formula	space group	system	theory	result
Nb₂Cu₃O₈	#2	-	r2SCAN	lead of the lowest order, collinear or not, over parallel spins 12 meV per magnetic atom
NbZr₂C	#12	(112̄) surface	r2SCAN	surface energy 1.41 J/m2
zinc-blende GeSi	F-43m	-	r2SCAN	density 3.92 g/cm³; energy above competing phases 12 meV/atom
MoTa₂	#139	-	r2SCAN	formation energy -0.16 eV/atom
InNd₄Te₃	#139	-	r2SCAN	volume 32.4 Å³/atom
AlTe	P-6m2	-	r2SCAN	volume 32.7 Å³/atom
hexagonal InGaO3	P63/mmc	-	r2SCAN	lattice thermal conductivity in its best direction at 300 K by the Boltzmann equation in r2SCAN 23.97 W/(m K); rise in the lattice thermal conductivity in r2SCAN at 300 K with one isotope of each element 0.44 %
Y3ZrO	P4/mmm	-	r²SCAN+rVV10	largest atomic moment 1.21 μB; magnetisation 0.00 T; size of the spin polarisation at Fermi level 0.00 %; lead of parallel spins over the best other order -119 meV per magnetic atom
V₄CrFe₃O₁₆	#5	-	HSE06, on the structure from r²SCAN+U, of the electrons alone, at long wavelengths	birefringence 0.037; refractive index 2.190
wurtz-stannite CdAg₂GeS₄	-	-	r²SCANh	static dielectric constant 8.7
CdSb₂F₈	#15	carriers: electrons	HSE06 with spin-orbit coupling where it matters, at 300 K	density-of-states mass of the electrons in HSE06 1.00 mₑ
LuTiTaO6	P21/c	-	PBE0	volume 11.5 Å³/atom